DFT results

Cr1 Pb1 Rh2 (I4/mmm), (001) biaxial strain, ε = +1% by DFT (PBEsol) → V/N 15.5 A^3/atom